DFT results

Compound & Space group & Case & Functional & Remark & Result \\
\hline
monoclinic Pd$_4$AgAu$_2$ & C2, No. 5 & C2 site ordering & LDA & doubtful: it includes the strain energy of another functional's geometry & energy relative to the C2/c order -0.382 meV/atom \\
trigonal PbCdS$_2$ & P3m1, No. 156 & pressure: 2 GPa & HSE06@PBE & - & computed band gap 1.7 eV \\
Nb3PbC & Cmcm & - & GGA-PBEsol & - & volume 17 Å³/atom \\
tetragonal W$_3$Ir$_2$Ni & P4/mmm, No. 123 & - & GGA-PBEsol & - & elastic constant C33 497.4 GPa; elastic constant C44 215.7 GPa; Poisson's ratio (Hill average) 0.284; longitudinal speed of sound in a polycrystal 5.353 km/s; transverse speed of sound in a polycrystal 2.940 km/s; elastic Debye temperature 403.3 K \\
Sn2S3Se & P1 & - & r²SCAN+D3(BJ) & - & energy relative to the P-1 order 2.015 meV/atom \\
orthorhombic Ta$_3$CoAu$_2$Zn$_6$ & Cmmm, No. 65 & - & r²SCAN+rVV10 & not the ground state & density of states within about 0.4 eV of the Fermi level 0.379 states/eV per atom; spin polarisation near the Fermi level -6.55 %; largest spin moment on one atom 1.742 μB \\
Zn3MnO4 & Pmmm & - & GGA-PBEsol & - & formation energy -1.3 eV/atom \\
orthorhombic RaAg$_2$SiS$_4$ & I222, No. 23 & applied [010]–[001] shear of +3.6% & CAM-B3LYP & - & computed band gap 4.8 eV \\